DFT results

MoZn2Ga (P4/mmm)
functional: RPA@r2SCAN
formation energy from the elements: -0.1 eV per atom

orthorhombic Sc6InN7 (#71)
functional: MACE-MPA-0 (machine-learned potential)
formation energy from the elements: -1.6 eV per atom

BiGaF6 (R-3)
functional: RPA@r2SCAN
formation energy from the elements: -2.6 eV per atom

monoclinic KAlO2 (#5)
functional: DFT (r2SCAN)
formation energy from the elements: -2.6 eV per atom
lab value: KAlO2 (Pbca): formation enthalpy -1141 kJ/mol, or -2.956 eV/atom (298 K)

Sn2O3 (P21/c)
functional: DFT (PBEsol)
formation energy from the elements: -1.5 eV per atom

tetragonal MgWRu2 (#123)
functional: MS-PBEl
formation energy from the elements: -0.1 eV per atom

tetragonal BaPd2P4 (#139)
functional: hybrid DFT (HSE06)
formation energy from the elements: -0.8 eV per atom

Rb2BaSrSb2 (P-4m2)
functional: SCAN+rVV10
formation energy from the elements: -0.8 eV per atom